Relaxed structures from a DFT study of the gas-phase abstraction Al(CH3CH(CH3)O)(CH3)2 + Br → Al(CH3CH(CH3)O)(CH2)(CH3) + HBr

They can include metastable forms and fragments. Learned potentials proposed many of the starting structures.

The reactants' complex (1 Al, 1 Br, 5 C, 13 H and 1 O atoms, doublet), relaxed in ωB97X-D3(BJ):
21
pbc="F F F"
Al 0.257 1.087 0.901
C -1.986 0.533 1.487
H -2.055 1.099 2.42
H -1.847 -0.55 1.547
H -2.452 0.945 0.588
C -0.034 3.008 0.844
H -0.735 3.289 0.043
H -0.415 3.395 1.801
H 0.927 3.511 0.641
C -0.027 -2.19 -0.318
H -0.133 -2.135 0.777
H -1.023 -2.089 -0.78
H 0.373 -3.186 -0.567
C 0.9 -1.087 -0.823
H 1.871 -1.189 -0.301
C 1.141 -1.182 -2.325
H 1.608 -2.144 -2.589
H 1.802 -0.368 -2.659
H 0.186 -1.094 -2.868
O 0.351 0.189 -0.533
Br 1.291 0.158 2.713
